Simulation summary

compound & symmetry & system & theory & remark & result \\
\hline
Sr2HfFeO6 & Fm-3m, No. 225 & magnetic ordering: ferromagnetic & PBE & - & net moment 0.20 μB/atom \\
trigonal CrWN$_{2}$ & P3m1 & - & PBEsol & - & energy of formation -0.42 eV/atom \\
rhombohedral Al$_{2}$ScB$_{2}$N$_{5}$ & R3m & - & PBEsol & - & calculated band gap 2.35 eV \\
trigonal In$_{6}$AgNi$_{3}$ & P3m1 & (11$\bar{2}$0) in-plane biaxial strain of -3.6% & PBE & - & density of states within about 0.2 eV of the Fermi level 0.273 states/eV per atom \\
hexagonal Al$_{3}$Hg & P$\bar{6}$m2 & - & PET-MAD-S 1.6 (machine-learned potential) & - & volume 17.8 Å³/atom \\
rutile TiO$_{2}$ & P4$_{2}$/mnm & (001) in-plane biaxial strain of +2.25% & Buckingham (force field) & - & lowest optical phonon at the zone centre (negative if imaginary) 174.8 cm⁻¹ \\
hexagonal HfN & P6$_{3}$/mmc & (0001) in-plane biaxial strain of -1% & r2SCAN & doubtful: it includes the strain energy of another functional's geometry & energy relative to the unstrained cell 6.051 meV/atom \\
trigonal ZnCdTe$_{2}$ & P3m1 & (0001) in-plane biaxial strain of -3% & PBEsol & - & volume 29.5 Å³/atom \\
tetragonal GeSn$_{3}$O$_{8}$ & P$\bar{4}$m2 & - & PBEsol & - & volume 13.0 Å³/atom \\
hexagonal Sn$_{3}$CuZr$_{5}$ & P6$_{3}$/mcm & - & PET-OMAD-S (machine-learned potential) & - & volume 20.5 Å³/atom \\
Cr3Te2Se & P-6m2 & - & PBE & - & density of states within about 0.2 eV of the Fermi level 0.364 states/eV per atom; spin polarisation near the Fermi level 79.70 %; largest spin moment on one atom 4.264 μB \\
hexagonal ReNbS$_{4}$ & P$\bar{6}$m2 & - & LDA & - & density of states within about 0.2 eV of the Fermi level 0.760 states/eV per atom \\
rhombohedral AlGaO$_{3}$ & R3c & (0001) in-plane biaxial strain of -0.75% & PBEsol & - & volume 9.0 Å³/atom \\
tetragonal GaAuMn$_{6}$C$_{2}$ & P4/mmm & (100) in-plane biaxial strain of +1% & WC & - & net moment 1.38 μB/atom \\
orthorhombic GeSiCSn & Pmm2 & under 10 GPa pressure & PBEsol & - & lattice constant a 3.072 Å; lattice constant b 3.975 Å; lattice constant c 5.349 Å; density 5.883 g/cm³; mean distance to the nearest neighbour 2.055 Å; shortest distance from C to its first shell of neighbours 1.846 Å \\
cubic Ga$_{3}$TiN$_{4}$ & Pm$\bar{3}$m & - & SCAN & - & density of states within about 0.2 eV of the Fermi level 0.282 states/eV per atom \\
trigonal Mg$_{4}$Se$_{3}$Te & P3m1 & - & PBE & - & calculated band gap 1.66 eV \\
tetragonal Zr$_{2}$Sr$_{3}$O$_{7}$ & I4/mmm & - & MACE-MPA-0 (machine-learned potential) & - & energy of formation -3.28 eV/atom \\
orthorhombic MoTi & Cmmm & under uniaxial strain of -0.8% in the [010] direction & PBE & - & lattice constant a 3.184 Å; lattice constant b 4.629 Å; lattice constant c 4.318 Å; density 7.504 g/cm³; mean distance to the nearest neighbour 2.682 Å; shortest distance from Mo to its first shell of neighbours 2.682 Å \\
θ-Ga2Cu & P4/mmm & - & PBE & - & density of states within about 0.2 eV of the Fermi level 0.346 states/eV per atom; mean Fermi velocity 10.40 10⁵ m/s \\
hexagonal ScLaO$_{3}$ & P6$_{3}$/mmc & [0001] axis strained by +3%, remaining dimensions unchanged & PBEsol & without LO-TO splitting & top optical phonon 641 cm-1 \\
tetragonal Cs$_{2}$SiCl$_{2}$F$_{4}$ & I4/mmm & (110) in-plane biaxial strain of -0.5% & PBEsol & - & mean electron mass 0.50 m_e \\
cubic NiSi$_{2}$ & Fm$\bar{3}$m & under uniaxial strain of -4.5% in the [001] direction & PET-OMAD-S (machine-learned potential) & without LO-TO splitting & top optical phonon 380 cm-1 \\
rhombohedral SrBa$_{2}$SeO$_{6}$ & R$\bar{3}$ & in the Ba$_{2}$SrWO$_{6}$ lattice & PBE0@PBE & - & calculated band gap 4.72 eV \\